First-principles data

cubic AuMgNi4 (F-43m, no. 216)
functional: r2SCAN
states at the Fermi level per eV per atom of its element (Ni 3d): 0.83
states at the Fermi level per eV per atom of its element (Au 5d): 0.092

orthorhombic Ag5As (Cmmm, no. 65)
functional: r2SCAN
states at the Fermi level per eV per atom of its element (Ag 4d): 0.050
states at the Fermi level per eV per atom of its element (As 4s): 0.025
states at the Fermi level per eV per atom of its element (As 4p): 0.63

orthorhombic Mo2Pt5Rh (Amm2, no. 38)
functional: r2SCAN
states at the Fermi level per eV per atom of its element (Mo 4d): 1.06
states at the Fermi level per eV per atom of its element (Rh 4d): 0.74
states at the Fermi level per eV per atom of its element (Pt 5d): 0.38

tetragonal CaGe2LaPt5 (P4/mmm, no. 123)
functional: r2SCAN
states at the Fermi level per eV per atom of its element (Ca 3d): 0.28
states at the Fermi level per eV per atom of its element (La 5d): 0.16
states at the Fermi level per eV per atom of its element (La 4f): 0.029
states at the Fermi level per eV per atom of its element (Pt 5d): 0.29
states at the Fermi level per eV per atom of its element (Ge 4s): 0.018
states at the Fermi level per eV per atom of its element (Ge 4p): 0.39

orthorhombic GeIr2Ni (Fmmm, no. 69)
functional: r2SCAN
states at the Fermi level per eV per atom of its element (Ir 5d): 0.83
states at the Fermi level per eV per atom of its element (Ni 3d): 0.77
states at the Fermi level per eV per atom of its element (Ge 4s): 0.054
states at the Fermi level per eV per atom of its element (Ge 4p): 0.047

monoclinic IrLa3Sn3 (C2/m, no. 12)
functional: r2SCAN
states at the Fermi level per eV per atom of its element (La 5d): 0.69
states at the Fermi level per eV per atom of its element (La 4f): 0.071
states at the Fermi level per eV per atom of its element (Ir 5d): 0.61
states at the Fermi level per eV per atom of its element (Sn 5s): 0.024
states at the Fermi level per eV per atom of its element (Sn 5p): 0.33

orthorhombic AcCoO4Sr (Ama2, no. 40)
functional: r²SCAN+U
states at the Fermi level per eV per atom of its element (Sr 4d): 0.012
states at the Fermi level per eV per atom of its element (Co 3d): 0.24
states at the Fermi level per eV per atom of its element (Ac 6d): 0.012
states at the Fermi level per eV per atom of its element (Ac 5f): 0.005
states at the Fermi level per eV per atom of its element (O 2p): 0.12

monoclinic ordered Ta0.5Nb0.5W0.5Mo1.5 (P2_1/m, no. 11)
functional: r2SCAN
states at the Fermi level per eV per atom of its element (Ta 5d): 0.40
states at the Fermi level per eV per atom of its element (Nb 4d): 0.44
states at the Fermi level per eV per atom of its element (W 5d): 0.30
states at the Fermi level per eV per atom of its element (Mo 4d): 0.38

tetragonal CuTa2 (I4/mcm, no. 140)
functional: r2SCAN
states at the Fermi level per eV per atom of its element (Ta 5d): 0.70
states at the Fermi level per eV per atom of its element (Cu 3d): 0.15

tetragonal IrNiScSi3 (I4/mmm, no. 139)
functional: r2SCAN
states at the Fermi level per eV per atom of its element (Sc 3d): 0.73
states at the Fermi level per eV per atom of its element (Ni 3d): 0.21
states at the Fermi level per eV per atom of its element (Ir 5d): 0.29
states at the Fermi level per eV per atom of its element (Si 3p): 0.19

monoclinic Au2PdSr8 (C2/m, no. 12)
functional: r2SCAN
states at the Fermi level per eV per atom of its element (Sr 4d): 0.62
states at the Fermi level per eV per atom of its element (Pd 4d): 0.048
states at the Fermi level per eV per atom of its element (Au 5d): 0.029

orthorhombic Ag6In6Y (Immm, no. 71)
functional: r2SCAN
states at the Fermi level per eV per atom of its element (Y 4d): 0.80
states at the Fermi level per eV per atom of its element (Ag 4d): 0.046
states at the Fermi level per eV per atom of its element (In 5s): 0.077
states at the Fermi level per eV per atom of its element (In 5p): 0.30

tetragonal Ag3Ba2LaO6 (P4/mmm, no. 123)
functional: r2SCAN
states at the Fermi level per eV per atom of its element (Ag 4d): 0.19
states at the Fermi level per eV per atom of its element (Ba 5d): 0.002
states at the Fermi level per eV per atom of its element (La 5d): 0.016
states at the Fermi level per eV per atom of its element (La 4f): 0.007
states at the Fermi level per eV per atom of its element (O 2p): 0.11

tetragonal MnNi5 (P4/mmm, no. 123)
functional: r2SCAN
states at the Fermi level per eV per atom of its element (Mn 3d): 0.30
states at the Fermi level per eV per atom of its element (Ni 3d): 1.02

trigonal CuS4Ta2 (P3m1, no. 156)
functional: r²SCAN+rVV10
states at the Fermi level per eV per atom of its element (Cu 3d): 0.076
states at the Fermi level per eV per atom of its element (Ta 5d): 0.78
states at the Fermi level per eV per atom of its element (S 3p): 0.10

Pd6Zn5Sb (Cmmm)
functional: r2SCAN
states at the Fermi level per eV per atom of its element (Pd 4d): 0.27
states at the Fermi level per eV per atom of its element (Zn 3d): 0.007
states at the Fermi level per eV per atom of its element (Sb 5s): 0.081
states at the Fermi level per eV per atom of its element (Sb 5p): 0.67

hexagonal Al2Au2In (P6_3/mmc, no. 194)
functional: r2SCAN
states at the Fermi level per eV per atom of its element (Au 5d): 0.077
states at the Fermi level per eV per atom of its element (In 5s): 0.074
states at the Fermi level per eV per atom of its element (In 5p): 0.40
states at the Fermi level per eV per atom of its element (Al 3p): 0.38

MgFeB4 (Cmmm)
functional: r2SCAN
states at the Fermi level per eV per atom of its element (Fe 3d): 0.069
states at the Fermi level per eV per atom of its element (B 2p): 0.009

rhombohedral CaRh6Se8 (R-3, no. 148)
functional: r2SCAN
states at the Fermi level per eV per atom of its element (Ca 3d): 0.12
states at the Fermi level per eV per atom of its element (Rh 4d): 0.81
states at the Fermi level per eV per atom of its element (Se 4p): 0.37

orthorhombic AlLa3Si2 (Pnma, no. 62)
functional: r2SCAN
states at the Fermi level per eV per atom of its element (La 5d): 0.79
states at the Fermi level per eV per atom of its element (La 4f): 0.061
states at the Fermi level per eV per atom of its element (Al 3p): 0.16
states at the Fermi level per eV per atom of its element (Si 3p): 0.18

tetragonal CMn3Ta3 (I4_1md, no. 109)
functional: r2SCAN
states at the Fermi level per eV per atom of its element (Ta 5d): 0.39
states at the Fermi level per eV per atom of its element (Mn 3d): 0.32
states at the Fermi level per eV per atom of its element (C 2p): 0.064

tetragonal Al3B2Ru4 (P4/mmm, no. 123)
functional: r2SCAN
states at the Fermi level per eV per atom of its element (Ru 4d): 0.42
states at the Fermi level per eV per atom of its element (Al 3p): 0.068
states at the Fermi level per eV per atom of its element (B 2p): 0.11

LaCoSn3 (I4mm)
functional: r2SCAN
states at the Fermi level per eV per atom of its element (La 5d): 0.30
states at the Fermi level per eV per atom of its element (La 4f): 0.13
states at the Fermi level per eV per atom of its element (Co 3d): 0.65
states at the Fermi level per eV per atom of its element (Sn 5s): 0.052
states at the Fermi level per eV per atom of its element (Sn 5p): 0.23

orthorhombic Al5Au2Y (Immm, no. 71)
functional: r2SCAN
states at the Fermi level per eV per atom of its element (Y 4d): 0.45
states at the Fermi level per eV per atom of its element (Au 5d): 0.050
states at the Fermi level per eV per atom of its element (Al 3p): 0.19